First-principles data

r2SCAN meta-GGA run on Cu1 Sb3 Ti2 in P-4m2, No. 115, (110) surface plane finished: vacuum work function = 4.67 eV
HSE06 with spin-orbit coupling where it matters, at 300 K run on monticellite (calcium magnesium orthosilicate) in Pnma, No. 62 finished: n-type DOS effective mass m_d* at the HSE06 level = 0.46 m_e
r2SCAN with independent particles and HSE06's gap, where absorption reaches 1 per μm run on CuGa3P2Se2 in P-4m2, gap: HSE06, wavelength: 589, thickness: 500 finished: optical absorption edge taken at α = 1 μm⁻¹ = 1.65 eV
r2SCAN meta-GGA run on N4 Zn1 Zr6 in Cmcm, No. 63, (130) surface plane finished: E_surf = 1.65 J m⁻²
r2SCAN meta-GGA run on Cd11 Cu1 Hg12 O24 in C2/m, No. 12 (remark: the magnetic order is undecided) finished: magnetic moment = 0.02 μ_B/atom
r2SCAN meta-GGA run on rock-salt AgF in Fm-3m, (311) surface finished: E_surf = 0.42 J m⁻²
r2SCAN meta-GGA run on SrMo6Te6 in P-6 finished: bulk modulus K = 39 GPa
r2SCAN meta-GGA run on Al1 N1 Zr2 in P63/mmc, No. 194, (10-11) surface plane finished: vacuum work function = 3.86 eV
HSE06 hybrid DFT run on TaNbO5 in Pnma finished: computed lowest direct bandgap = 3.94 eV, computed E_gap with SO coupling = 3.93 eV
r2SCAN meta-GGA run on As16 H1 Hf8 in Pm, No. 6, non-spin-polarized finished: mean atomic volume = 18.1 Å^3/atom
r2SCAN meta-GGA run on As4 Te1 Th5 in C2/m, No. 12 finished: formation energy = -1.53 eV/atom
r2SCAN meta-GGA run on C27 Pd1 Si26 in F-43m, No. 216, (100) surface plane finished: E_surf = 3.26 J m⁻²
HSE06 hybrid DFT run on Ag4 F48 P1 Ta7 in P1, No. 1 finished: computed E_gap with SO coupling = 3.06 eV
r2SCAN meta-GGA run on Cu1 Ni4 Tb1 in Cmmm, No. 65 (remark: 4f moments left out; the magnetic order is undecided) finished: magnetic moment = 0.14 μ_B/atom
r2SCAN meta-GGA run on Ge1 O6 Si2 in C2/c, No. 15 finished: calculated density = 2.97 g/cm^3, E_compound − E_competing phases = 42 meV/atom, cohesive energy = 5.94 eV/atom
RPBE run on Bi1 Pb1 Pd2 in Cm, No. 8, (001) surface plane, slab: large finished: H adsorption energy (RPBE) = 0.08 eV, *CO adsorption energy ΔE from RPBE = -0.56 eV, RPBE-calculated ΔE_ads(H) − ΔE_ads(CO) = 0.64 eV